We ran HISS on nitrogen on the oxygen site near the interface of a-HfO2 on a-In3GaZn2O8 (in the amorphous In3GaZn2O8, 2.6 Å away from interface 1) (remark: one site in one model; includes a wider rearrangement of the stack; its depth differs with its charge; the same calculation in HSE06 missed its lab check) and found that its transition level above valence band of amorphous In3GaZn2O8 (+5/+4) is 2.19 eV.
When an O vacancy with added N (charge +3; spin moment 2 μB; 0.1 Å into the amorphous HfO2 from the interface; nearest its centre are N at 0.0 Å, O at 1.2 Å and In at 2.3 Å) in a stack of amorphous HfO2 on amorphous InGa3Zn2O8 is calculated with PBEsol on HSE06 geometries (remark: atoms' shifts narrowly missed their lab check; one small model of the interface; includes a wider rearrangement of the stack; atoms move off their sites), the initial-state O 1s binding-energy shift caused by the defect (one atom 3.4 Å from the defect's centre) is 0.33 eV, the initial-state Hf 4f binding-energy shift caused by the defect (one atom 3.4 Å from the defect's centre) is 0.77 eV, the initial-state Ga 2p binding-energy shift caused by the defect (one atom 3.5 Å from the defect's centre) is 0.36 eV and the initial-state O 1s binding-energy shift caused by the defect (one atom 3.7 Å from the defect's centre) is 0.24 eV.